When a surface Zn atom (bonded to 4 O, and to Cl of the adsorbate; 1.2 Å below the adsorbate-free surface's top heavy atom) beside reacted TaCl5 (split into Cl4Ta (on O and Zn) and Cl (on Zn)) on hydroxylated (0001) slab of wurtzite ZnO (bridging OH: 5.6 nm⁻²) (adsorbed at a surface density of 0.92 × 10¹⁴ per cm²) is calculated with r2SCAN ΔSCF on r2SCAN+rVV10 geometries (remark: its lab check passed, but had no case like this; the slab has an unscreened polarization field; other products may be lower), the final-state (screening) part of the Zn 2p3/2 shift (relative to the substrate's own line) is 0.27 eV.